Calculated properties

DD-PBE0 on HSE06 geometries run on cubic Y2O3 [Ia-3, cubic], Fe-for-Y substitution, charge 0, spin 5/2, on the Y site with 6 O at a mean 2.28 Å, about S6 symmetry, nucleus: Y with 6 O at 2.24 to 2.34 Å, 3.97 Å from the atom with the most spin, mean of 6 alike (remark: hardly checked against measurements for such a metal; the isotropic part lacks core polarization) finished: isotropic part of the ⁸⁹Y hyperfine tensor = -0.47 MHz, ⁸⁹Y dipolar hyperfine coupling constant T (A∥ = A_iso + 2T) = -0.11 MHz